[DFT-LDA] PdZn [R-3m], (11-20) surface, 7.1 Å film: work function = 4.7 eV
[GGA-PBE] MoC (molybdenum monocarbide) [P63/mmc], (10-10) facet, 7.5 Å film: density of states within about 0.2 eV of the Fermi level = 0.430 states/eV per atom
[r2SCAN meta-GGA] CoNiSi4(11-20) [R-3m], 5.7 Å film: mean distance to the nearest neighbour = 2.291 Å, distance between the film's outermost nuclei = 3.836 Å, shortest distance between two atoms = 2.279 Å
[r2SCAN+rVV10] MoAlB MAB phase [Cmcm], neutral Mo vacancy, 30-atom cell, from the pure elements (remark: doubtful: it includes the strain energy of another functional's geometry): defect formation energy = 3.0 eV
[PET-OMAD-S+D3(BJ) (machine-learned potential)] I-Cu2WS4 [I-42m]: volume = 19 Å³ per atom
[GGA-PBE] In5P4Sb [Cm], neutral P vacancy (site 1 of 4), 30-atom cell: mean outward shift of the defect site's first shell of neighbours = -0.256 Å, largest shift of a host atom = 0.376 Å
[vdW-DF-cx] hessite (silver telluride), (010) facet, 9.1 Å film (remark: doubtful: it includes the strain energy of another functional's geometry): surface energy = 0.5 J/m²
[PET-OMat-S (machine-learned potential)] MnCo2Pd3Ni6 [Pm]: energy of formation = 0.0 eV per atom